Nb6Sn5 (space group Immm, no. 71) by RPBE (remark: +1.85 eV on another face) -> E_ads of OOH (RPBE) 2.762 eV